According to GGA-PBEsol, ZrGeO4 (I-4m2) has a Voigt–Reuss–Hill shear modulus of 55.09 GPa, an aggregate Young's modulus Y (VRH) of 150.0 GPa, a stiffness matrix element C11 of 306.9 GPa, a stiffness matrix element C12 of 100.5 GPa and a stiffness matrix element C13 of 136.8 GPa. According to MACE-MPA-0 (machine-learned potential), Pd2AuIn intermetallic (#123) has a Voigt–Reuss–Hill shear modulus of 45.13 GPa, an aggregate Young's modulus Y (VRH) of 121.7 GPa, a stiffness matrix element C11 of 185.2 GPa, a stiffness matrix element C12 of 99.86 GPa, a stiffness matrix element C13 of 117.5 GPa and a stiffness matrix element C33 of 158.4 GPa. At the PET-OMAD-S+D3(BJ) (machine-learned potential) level, Al3AsSb2 (#119) shows a Voigt–Reuss–Hill shear modulus of 30.24 GPa, an aggregate Young's modulus Y (VRH) of 77.72 GPa, a stiffness matrix element C11 of 107.0 GPa, a stiffness matrix element C12 of 27.63 GPa, a stiffness matrix element C13 of 46.69 GPa and a stiffness matrix element C33 of 86.17 GPa. At the PET-MAD-S 1.6 (machine-learned potential) level, ZnCdAt4 (I-4) (1 + 1 superlattice) shows a Voigt–Reuss–Hill shear modulus of 4.97 GPa, an aggregate Young's modulus Y (VRH) of 13.13 GPa, a Γ-point frequency of the computational cell's topmost phonon branch of 158.1 1/cm, a νH of 0.322, a polycrystalline P-wave velocity of 1.677 km/s and a transverse sound velocity vt of the polycrystalline aggregate of 0.860 km/s.